Calculated properties

crystal, case, method, remark, "common logarithm of the net per-site reaction rate in s⁻¹ at 150 °C, competition from other reactions ignored", "common logarithm of the net per-site reaction rate in s⁻¹ at 250 °C, competition from other reactions ignored", "common logarithm of the net per-site reaction rate in s⁻¹ at 350 °C, competition from other reactions ignored"
clean TiN(100), "reaction [C2H6N]* + MoCp2H2 → H* + [C2H6N]MoH(C5H5)2 (MoCp2H2 = bis(cyclopentadienyl)dihydridomolybdenum) at a full inhibitor layer of bis(dimethylamino)dimethylsilane (bound by SiMe2(NMe2)2 → SiC4H12N* + C2H6N*; 1.1 per nm²), lateral cell area 1.78 nm², under 10 Pa of gas", transition-state theory on rev-vdW-DF2//r2SCAN+rVV10, "not checked against measurements; from a constrained structure, not a true saddle; its electronic state is in doubt; the true top may be higher; with estimated vibrations", -28.6, -23.3, -19.6